Calculated properties

crystal  symmetry  case  theory  result
scandium tin antimonide (Sc₁₀Sn₃Sb₃)  P31m  substitutional aluminum impurity at the antimony site, 1 of 9 replaced  HISS  density of electronic states g(E) within roughly 0.4 eV on either side of the Fermi level 0.476 states/eV per atom
C₄HfSi₂Ta  P3m1  substitutional nitrogen impurity at the carbon site (next to 3 Hf and 1 Ta), 25% N doping  PBEsol+SOC  density of electronic states g(E) within roughly 0.4 eV on either side of the Fermi level 0.260 states/eV per atom
Pt-In compound Pt₃In₂  P6₃/mmc  substitutional tin impurity at the indium site (site 1 of 3), 1 of 16 replaced  PBEsol  substitution energy 0.0 eV
cubic Laves phase Co₂Nb  -  substitutional cadmium impurity at the niobium site, 1 of 8 replaced  AM05  density of electronic states g(E) within roughly 0.4 eV on either side of the Fermi level 1.604 states/eV per atom; spin polarisation of the electronic states near the Fermi level -15.25 %; cell spin magnetic moment 8.046 μB; maximum local spin moment 0.566 μB
Ni-Cu compound NiCu₅  Amm2  (010) surface, 3.8 Å slab  vdW-DF2  WF 4.9 eV
Bi₃S₂SbTe₄  Pm  -  PET-OMAD-S+D3(BJ) (machine-learned potential)  modulus of rigidity (Hill average) 21.88 GPa; Hill Young's modulus EH 56.38 GPa; Voigt-Reuss-Hill Poisson ratio ν_VRH 0.288
CaHOF  Pmn21  (100) surface, 10.6 Å film  r2SCAN  electron affinity 1.1 eV
manganese gallium vanadium selenide (Mn₃GaVSe₈)  R3m  neutral gallium-on-manganese antisite defect, 26-site supercell, all Δμ = 0 relative to the elemental phases  r2SCAN  formation energy 0.7 eV